Computed values

Compound, Symmetry, Case, Method, Remark, Result
C, Fd-3m, "Zn on C's site, net spin 3 μB at charge +1 and 2 μB at charge 0", r2SCAN, the spin is unsure; such values missed their lab check, emission width at 0 K (hole capture at charge 0) 0.25 eV
rhombohedral lanthanum aluminate, -, "Bi-for-Al substitution, spin state with total moment 1 μB for defect charge +1 and 0 μB for defect charge 0", r2SCAN, one charge is never the lowest (negative U); such values missed their lab check, emission width at 0 K (electron capture at charge +1) 0.43 eV; emission width at 0 K (hole capture at charge 0) 0.46 eV
beta-Si3N4, -, "vacancy–P complex (VN–PSi), on the N site with 3 Si neighbours at a mean 1.74 Å, net spin 1 μB at charge +1 and 0 μB at charge 0", r2SCAN, one charge is never the lowest (negative U); such values missed their lab check, emission width at 0 K (electron capture at charge +1) 0.59 eV
zinc-blende SiGe, -, "Zn replacing Si (ZnSi), an ordered alloy, net spin 2 μB at charge 0 and 1 μB at charge -1", HISS, the spin is unsure; such values missed their lab check, emission width at 0 K (hole capture at charge -1) 0.05 eV
bixbyite In2O3, "Ia-3, cubic", "As replacing O (AsO), net spin 1 μB at charge +2 and 0 μB at charge +1", DD-r2SCAN, it has rearranged away from the named sites; one charge is never the lowest (negative U); the host also self-traps holes; such values missed their lab check, emission width at 0 K (hole capture at charge +1) 0.41 eV
rutile GeO2, P42/mnm, "Ir on Ge's site, net spin 1 μB at charge 0 and 0 μB at charge -1", r2SCAN, such values missed their lab check, emission width at 0 K (hole capture at charge -1) 0.56 eV
monoclinic HfO2, -, "W–Si complex (WHf–SiHf), net spin 1 μB at charge +1 and 2 μB at charge 0, in a metastable form at charge +1", HISS, the host also self-traps holes; such values missed their lab check, emission width at 0 K (hole capture at charge 0) 0.54 eV
wurtzite AlN, "P6_3mc, hexagonal", "vacancy–Si complex (VAl–SiAl), net spin 3 μB at charge +1 and 2 μB at charge 0", DD-r2SCAN, the spin is unsure; such values missed their lab check, emission width at 0 K (electron capture at charge +1) 0.46 eV; emission width at 0 K (hole capture at charge 0) 0.56 eV
diamond cubic Si, -, "N–C complex (NSi–CSi), net spin 1 μB at charge 0 and 0 μB at charge -1", HSE06, such values missed their lab check, emission width at 0 K (electron capture at charge 0) 0.15 eV; emission width at 0 K (hole capture at charge -1) 0.15 eV
rock-salt MgO, -, "Mn replacing Mg (MnMg), net spin 3 μB at charge +2 and 4 μB at charge +1", DD-r2SCAN, such values missed their lab check, emission width at 0 K (electron capture at charge +2) 0.81 eV
monoclinic ZrO2, -, "N replacing O (NO), on the O site with 3 Zr neighbours at a mean 2.09 Å, net spin 0 μB at charge +3 and 1 μB at charge +2, in a metastable form at charge +3", DD-r2SCAN, one charge is never the lowest (negative U); a lower electronic state was found; such values missed their lab check, emission width at 0 K (electron capture at charge +3) 0.64 eV
sapphire (Al2O3), -, "vacancy–vacancy complex (VO–VO), net spin 1 μB at charge +3 and 0 μB at charge +2", DD-r2SCAN, one charge is never the lowest (negative U); a lower electronic state was found; the pair isn't bound at some charges; such values missed their lab check, emission width at 0 K (electron capture at charge +3) 0.71 eV; emission width at 0 K (hole capture at charge +2) 0.74 eV
cubic Y2O3, "Ia-3, cubic", "Si replacing Y (SiY), on the Y site with 6 O neighbours at a mean 2.28 Å, net spin 0 μB at charge +1 and 1 μB at charge 0", r2SCAN, one charge is never the lowest (negative U); the host also self-traps holes; such values missed their lab check, emission width at 0 K (hole capture at charge 0) 0.52 eV
HfSiO4, "I4_1/amd, tetragonal", "B replacing Si (BSi), net spin 2 μB at charge +1 and 1 μB at charge 0", DD-r2SCAN, the same atoms are lower as another defect; such values missed their lab check, emission width at 0 K (electron capture at charge +1) 0.54 eV
α-quartz SiO2, -, "H–C complex (H_i–C_Si), net spin 1 μB at charge 0 and 0 μB at charge -1, in a metastable form at charge 0", r2SCAN, one charge is never the lowest (negative U); such values missed their lab check, emission width at 0 K (hole capture at charge -1) 0.62 eV
anatase TiO2, -, "Bi replacing Ti (BiTi), net spin 1 μB at charge 0 and 0 μB at charge -1", HISS, one charge is never the lowest (negative U); the host also self-traps holes; such values missed their lab check, emission width at 0 K (hole capture at charge -1) 0.59 eV
4H-SiC, "P6_3mc, hexagonal", "vacancy–P complex (VC–PC), on the hexagonal site of C and the quasi-cubic site of C, net spin 1 μB at charge +2 and 0 μB at charge +1, in a metastable form at charge +2", HSE06, such values missed their lab check, emission width at 0 K (electron capture at charge +2) 0.39 eV
hexagonal La2O3, P-3m1, "C on O's site, net spin 1 μB at charge +5 and 0 μB at charge +4, in a metastable form at charge +4", HISS, one charge is never the lowest (negative U); an unsure charge correction; the host also self-traps holes; such values missed their lab check, emission width at 0 K (hole capture at charge +4) 0.65 eV
β-Ga2O3, C2/m, "F on O's site next to a vacancy of Ga, on the Ga site with 4 O neighbours at a mean 1.84 Å and the O site with 3 Ga neighbours at a mean 1.91 Å, net spin 1 μB at charge -1 and 0 μB at charge -2, in a metastable form at charge -1", HISS, such values missed their lab check, emission width at 0 K (electron capture at charge -1) 0.62 eV
zinc-blende GaP, -, "Pt replacing Ga (PtGa), net spin 0 μB at charge -1 and 1 μB at charge -2", r2SCAN, the spin is unsure; a lower electronic state was found; such values missed their lab check, emission width at 0 K (electron capture at charge -1) 0.12 eV
zinc-blende ZnSe, F-43m, "interstitial H, net spin 1 μB at charge 0 and 0 μB at charge -1", HSE06, one charge is never the lowest (negative U); such values missed their lab check, emission width at 0 K (hole capture at charge -1) 0.19 eV
zinc-blende GaAs, -, "Mo interstitial (Mo_i), net spin 1 μB at charge +1 and 0 μB at charge 0", DD-r2SCAN, such values missed their lab check, emission width at 0 K (electron capture at charge +1) 0.12 eV; emission width at 0 K (hole capture at charge 0) 0.12 eV
ZnGaInO4, "P2/m, monoclinic", "vacancy–Al complex (VGa–AlGa), with its cations ordered, net spin 0 μB at charge -1 and 1 μB at charge -2, in a metastable form at charge -1", DD-r2SCAN, one charge is never the lowest (negative U); a lower electronic state was found; such values missed their lab check, emission width at 0 K (electron capture at charge -1) 0.40 eV